Crystal, Symmetry, Case, Functional, Result
Hf3FeN, Cmcm, (011) surface, r²SCAN, work function φ 3.81 eV
CoRh2Se4, C2/m, -, r²SCAN, compression modulus 84 GPa